First-principles data

PBEsol ΔSCF on r2SCAN+rVV10 geometries run on amorphous HfO2 with 6.7 OH per nm², O atom (in CHO2; bonded to C, and to Hf of the surface; one of 2 alike) of reacted HCOOH (split into CHO2 (on Hf) and H (on O)), coverage 0.84 per nm² (remark: its lab check passed, but had no case like this; one small patch, and a learned potential made the glass; other products may be lower) finished: core-level O 1s binding energy (from the vacuum level of the adsorbate-free surface, calibrated to one measured line) = 536.38 eV, core-level O 1s binding-energy shift (relative to the substrate's own line) = 1.87 eV
r2SCAN ΔSCF on r2SCAN+rVV10 geometries run on α-cristobalite SiO2(101) with 4.9 single silanols per nm², surface O atom (bonded to Si, and to Hf of the adsorbate; 0.4 Å below the adsorbate-free surface's top heavy atom) beside the adsorbed product of the step Hf-O-H* + TiCl4 → Hf-O-TiCl3* + HCl (earlier: HfCl4 binds at O-H and loses Cl as HCl, then H2O replaces the grafted group's Cl with OH, releasing HCl (three times)), coverage 0.61 per nm² (remark: its lab check passed, but had no case like this; the product may have lower forms) finished: core-level O 1s binding energy (from the vacuum level of the adsorbate-free surface, calibrated to one measured line) = 537.43 eV, core-level O 1s binding-energy shift (relative to the substrate's own line) = -0.54 eV, initial-state part of the O 1s shift (relative to the substrate's own line) = 0.09 eV, final-state (screening) part of the O 1s shift (relative to the substrate's own line) = -0.63 eV
r2SCAN ΔSCF on r2SCAN+rVV10 geometries run on amorphous Al2O3 with 7.2 OH groups/nm², surface O atom (bonded to H and 2 Al, and to Hf of the adsorbate; donating an H bond to O; 1.4 Å below the adsorbate-free surface's top heavy atom) beside intact adsorbed HfCl4, surface coverage 0.90 nm⁻² (remark: its lab check passed, but had no case like this; one small patch, and a learned potential made the glass; the surface is metastable, as it has a lower form; a bond of the surface opens) finished: core-level O 1s binding energy (from the vacuum level of the adsorbate-free surface, calibrated to one measured line) = 537.38 eV, core-level O 1s binding-energy shift (relative to the substrate's own line) = 1.35 eV, initial-state part of the O 1s shift (relative to the substrate's own line) = 1.13 eV, final-state (screening) part of the O 1s shift (relative to the substrate's own line) = 0.22 eV